Computed values

Within TM, KP3 (space group I4/mcm) is found to have a calculated band gap of 1.11 eV.